* Sc-Cu-Sn compound Sc3Cu4Sn2 (space group P31m): OFR2 D(E) averaged from about 0.4 eV below to about 0.4 eV above EF 0.569 states/eV per atom
* L11 PtCu (space group R-3m), Sn_Pt center, 25% Sn substitution: r2SCAN meta-GGA D(E) averaged from about 0.4 eV below to about 0.4 eV above EF 0.303 states/eV per atom
* Sr-Mg-Pd compound SrMg2Pd (space group Cmcm), V_Sr^× center, 32-atom host supercell: r²SCAN+D3(BJ)-ATM+SOC D(E) averaged from about 0.4 eV below to about 0.4 eV above EF 0.507 states/eV per atom
* D019 Fe3Ga (space group P63/mmc), Au substituting for Ga, 1 in 6: rMS-RPBEl D(E) averaged from about 0.4 eV below to about 0.4 eV above EF 0.685 states/eV per atom, spin polarization near the Fermi level -46.76 %, net spin magnetic moment per cell 43.89 μ_B, maximum local spin moment 2.543 μ_B